At the r2SCAN with hybrid band edges level, an a-Si0.8Ga0.2O1.9/GaP stack (remark: a learned potential made the glass; this method failed its lab check) shows a conduction band offset (Si0.8Ga0.2O1.9 relative to GaP) of 2.387 eV and a valence band offset (hole barrier) of 3.596 eV.

At the r2SCAN+rVV10 with HSE06 band edges level, a hexagonal PtSn(10-10) contact on tetragonal SrMoO4(001) (remark: this method failed a lab check: a barrier's change between two metals on one substrate) shows a Schottky barrier to the conduction band of 0.76 eV and a Schottky barrier to the valence band of 4.42 eV.

According to r2SCAN+rVV10 with HSE06 band edges, P63/mmc NiSb(0001) on P-6c2 BaTiSi3O9(0001) (remark: this method failed a lab check: a barrier's change between two metals on one substrate) has a Schottky barrier to the conduction band of 1.63 eV and a Schottky barrier to the valence band of 3.44 eV.

According to r2SCAN with HSE06 band edges, VPd2 on GaN(0001) (remark: this method failed its lab check) has a Schottky barrier to the conduction band of 1.09 eV and a Schottky barrier to the valence band of 2.06 eV.

According to r2SCAN with HSE06 band edges, the interface between CoAl and SiGe(110) (remark: this method failed its lab check) has a Schottky barrier to the conduction band of 0.64 eV and a Schottky barrier to the valence band of 0.40 eV.

According to r2SCAN+rVV10 with HSE06 band edges, Ni(001) on top of CeO2(111) has a Schottky barrier to the conduction band of 0.83 eV.

According to r2SCAN+rVV10 with HSE06 band edges, CuZn(110)/1L-α-In2Se3 (tetrahedral In down) (remark: this method failed a lab check: a barrier's change between two contacts, against spectra) has a Schottky barrier to the conduction band of 0.292 eV and a Schottky barrier to the valence band of 1.245 eV.

At the r2SCAN with HSE06 band edges level, the interface between ScNiGa2 and ZnO(10-10) (remark: this method failed its lab check) shows a Schottky barrier to the conduction band of -0.59 eV and a Schottky barrier to the valence band of 3.08 eV.